Calculated properties

phosphorus diffusion in bulk face-centered cubic iridium by PBEsol (remark: the same calculation in r2SCAN missed its lab check) -> P–V pair migration energy (Ir sites) 1.59 eV